First-principles data

Crystal, Space group, Method, Result
PdHf2O6, No. 60, r2SCAN meta-GGA, crystallographic density Dx 8.82 g cm⁻³; energy relative to competing phases 71 meV per atom; cohesive energy 6.38 eV atom⁻¹
NiIrCl5, C2/m, r2SCAN+U+rVV10, crystallographic density Dx 4.75 g cm⁻³; energy relative to competing phases 24 meV per atom